## bare W(110) versus amorphous Si3N4 with 4.3 NH2 and 4.3 NH per nm², initial uptake of tetrakis(dimethylamido)hafnium after the inhibitor N,N-dimethylaniline (100 Pa; a layer with a one-molecule gap in each cell wherever it stays), precursor at 10 Pa
transition-state theory on optB88-vdW//r2SCAN+rVV10 (no better than guessing on published processes) results
remark: r2SCAN+rVV10 missed its lab check on sticking probabilities; first steps on ideal surfaces, not a film's selectivity; one patch of a glass that a learned potential made; the slab has a lower form; this approach missed its lab check on selectivity; uptake on W(110) is rough
log10 uptake rate on W(110) minus log10 uptake rate on Si3N4 at 150 °C: -5.0
log10 uptake rate on W(110) minus log10 uptake rate on Si3N4 at 250 °C: -4.4
log10 uptake rate on W(110) minus log10 uptake rate on Si3N4 at 350 °C: -3.7